Computed values

| compound | system | method | remark | result |
|---|---|---|---|---|
| bare Ru(0001) | reaction Hf(MeCp)2Me(OMe) → C14H19HfO* + H* (by C-H scission; Hf(MeCp)2Me(OMe) = methoxo(methyl)bis(methylcyclopentadienyl)hafnium) at a full inhibitor layer of butylphosphonic acid (bound by BuPO3H2 → PC4H10O3* + ½ H2; 5.7 per nm²), less one molecule per cell,, 1.57 nm² cell, gas at 10 Pa | transition-state theory on rev-vdW-DF2//r²SCAN+rVV10 | not checked against measurements; a higher saddle may lie on the way; a product has no bond to the surface, and might desorb; an unconfirmed saddle; the reference layer relaxed to a lower form; with estimated vibrations | log10 of the reverse rate constant in s⁻¹ at 250 °C -5.9 |
| bare tungsten(110) | reaction MoO2Cl2 → MoOCl2* + O* at a full inhibitor layer of butanal (bound by butanal → C4H7O* + ½ H2; 4.0 per nm²), 1.48 nm² supercell, gas pressure 10 Pa | transition-state theory on r²SCAN+rVV10 | not checked against measurements; the inhibitors move aside, over an unknown barrier; with estimated vibrations | log10 of the reverse rate constant in s⁻¹ at 400 °C 12.0; log10 of the one-way (forward) rate per site in s⁻¹ at 400 °C, with no reverse reaction 4.2 |